{"compound": "Sn3Sr2Zn", "space_group": "#194", "method": "r2SCAN", "K_0 [GPa]": 41}
{"compound": "CoFe2Sn3", "space_group": "#65", "method": "r2SCAN", "K_0 [GPa]": 94}
{"compound": "Ca2AuSi2", "space_group": "C2/m", "method": "r2SCAN", "K_0 [GPa]": 45}
{"compound": "In32OP31", "space_group": "#215", "method": "r²SCAN+rVV10", "K_0 [GPa]": 70}
{"compound": "CuMg2Nb2O8", "space_group": "C2/c", "method": "r2SCAN", "K_0 [GPa]": 141}
{"compound": "wurtzite gallium nitride", "method": "r²SCAN+rVV10", "K_0 [GPa]": 201, "expt.": "bulk modulus = 187 GPa (wurtzite, high-pressure X-ray diffraction)"}
{"compound": "Ag2Mo3O12Zn2", "space_group": "#1", "method": "r²SCAN+U", "K_0 [GPa]": 75}
{"compound": "CuInMg2Se4", "space_group": "#121", "method": "r2SCAN", "K_0 [GPa]": 54}